Simulation summary

1. homogeneous gas reaction RuO4 + Si2H6 → RuO2(SiH3O)2 (addition route): r2SCAN-D4//ωB97X-D3(BJ) (remark: not checked against measurements) reaction enthalpy ΔHr (298 K) -305.1 kJ/mol